First-principles data

compound, symmetry, theory, formation enthalpy [eV atom⁻¹]
KSrP, P4/nmm, r2SCAN+rVV10, -0.87